Computed values

Zn<sub>4</sub>Sb<sub>2</sub>Te<sub>3</sub> (space group No. 141) by r²SCAN+rVV10 -> magnetization M 0.0 μB per atom
HfZrO<sub>2</sub>S<sub>2</sub> (space group No. 51) by HSE -> magnetization M 0.0 μB per atom
LuCu<sub>16</sub>B<sub>15</sub>S<sub>32</sub> (space group No. 81) by B3LYP -> magnetization M 0.0 μB per atom
Hf2N (space group I41/amd) by r²SCAN -> magnetization M 0.0 μB per atom
GaAl<sub>12</sub> (space group No. 166) by r²SCAN -> magnetization M 0.0 μB per atom
monoclinic AgSeO3 (space group No. 12) by vdW-DF-cx -> magnetization M 0.0 μB per atom
Sr3LaZnRuO8 (space group Amm2) by r²SCAN (remark: the magnetic order is undecided) -> magnetization M 0.0 μB per atom
Ni<sub>4</sub>Al<sub>5</sub>S (space group No. 139) by r²SCAN -> magnetization M 0.0 μB per atom
CaMgTe2 (space group P-3m1) by r²SCAN+rVV10 -> magnetization M 0.0 μB per atom
Al16P8I13Br11 (space group P1) by PBE0 -> magnetization M 0.0 μB per atom
VMoAl3Si (space group Pc) by r²SCAN -> magnetization M 0.0 μB per atom
KMg3Pd(AsO4)3 (space group C2/c) by r²SCAN -> magnetization M 0.0 μB per atom